Computed values

compound, system, method, remark, result
polar Pca2_1 Hf0.5Zr0.5O2(001) slab between the Ti faces of two TiN(111) electrodes shorted together, "8 cation planes thick, ordered alloy, rock-salt TiN strained to fit the film, single domain, polarization counted from cubic fluorite, with Ge in place of all the outermost cations at its top interface, at the bottom electrode", PBEsol with a finer k-mesh on r2SCAN+rVV10 geometries, the same calculation in r2SCAN+rVV10 missed its lab check; an interface reacted; includes any change in the interface's bonding, change in electron Schottky barrier height on polarization reversal (P away from minus toward the electrode) 0.47 eV
amorphous In-Ga-Zn oxide (In:Ga:Zn = 3:2:1), "O atom (bonded to 1 In, 1 Ga and 1 Zn; 3.90 Å from the defect) at interstitial H (charge +1; as a hydroxyl; nearest metals In at 2.4 Å, In at 2.6 Å, Ga at 3.0 Å, In at 3.1 Å and In at 3.3 Å)", DFT-r2SCAN, such values missed their lab check; a learned potential made the glass, ¹⁷O quadrupole coupling constant (C_Q) 4.39 MHz; electric-field-gradient (EFG) asymmetry η 0.62